AlIn2Sc2N5 (space group R3m, no. 160) by r2SCAN => static relative permittivity 36.8
BaB2GeO6 (space group R-3, no. 148), under uniaxial strain of +1.5% in the [0001] direction, other dimensions fixed by r2SCAN => static relative permittivity 9.9
InAgC4N4 (space group P-43m, no. 215) by r2SCAN => static relative permittivity 3.4
AlIrF6 (space group R-3) by PBEsol => static relative permittivity 4.8
HfBa2S4 (space group I4/mmm, no. 139), -2.25% biaxial (001) strain at constant perpendicular cell length by r2SCAN (remark: doubtful) => static relative permittivity 25.9
Cs2TeS2 (space group Cmc2_1, no. 36) by PBEsol (remark: doubtful) => static relative permittivity 10.4
RbLiBr2 (space group Immm), at 3 GPa by r2SCAN+D3(BJ)-ATM => static relative permittivity 5.1
GaAlB2As4 (space group Amm2) by PBEsol (remark: doubtful) => static relative permittivity 13.4
Y2SeS2 (space group C2/c, no. 15) by PBEsol => static relative permittivity 16.5
Li2Nb2Se3S (space group P3m1) by PBEsol (remark: doubtful) => static relative permittivity 16.0
YTi2TaO8 (space group I-4m2) by PBEsol => static relative permittivity 19.8
ZnMg2SSe2 (space group Imm2, no. 44) by r2SCAN => static relative permittivity 7.5
ThCaRb2S4 (space group P2/m, no. 10) by PBEsol => static relative permittivity 10.8
Li2RbAs (space group Fm-3m, no. 225) by AM05 => static relative permittivity 26.1
CaLiTeI (space group R3m, no. 160) by PBEsol => static relative permittivity 6.2
K2ThSnS4 (space group P2/m) by PBEsol => static relative permittivity 22.0